First-principles data

With r2SCAN+rVV10, we obtain for KMnH2F6 in P-1 a cell volume per atom of 12.3 Å3/atom. With r²SCAN, we obtain for alpha-WO3 in P4/nmm a volumetric mass density of 6.89 g/cm3 and an E_compound − E_competing phases of 6 meV/atom. In the lab, WO3 (P21/c) shows a density of 7.16 g/cm³ (specific gravity). Calculations on Ac2MgTiO6 in R-3 with r²SCAN yield a total magnetic moment per atom of 0.00 μB per atom. With r2SCAN+rVV10, we obtain for Gd(OH)S in P2_1/m a ΔHf of -2.25 eV per atom. With r2SCAN+rVV10, we obtain for NbVI6 in P-31m (remark: the magnetic order is undecided) a site magnetic moment (max.) of 2.45 μB, a magnetization of 0.00 T and an E(lowest non-FM order) − E(FM) of -1 meV per magnetic atom. Calculations on CeMgCoIn4 in P4/mmm with r²SCAN yield a cell volume per atom of 22.9 Å3/atom. With r²SCAN, we obtain for RhAl2 in Pnma a cell volume per atom of 14.5 Å3/atom. Calculations on vacancy-ordered double perovskite K2SnBr6 in Fm-3m with vdW-DF-cx yield a total magnetic moment per atom of 0.00 μB per atom.